DFT results

CdIn2SnO6 [R-3] was studied in PBEsol, where its effective mass of electrons equals 0.17 mₑ.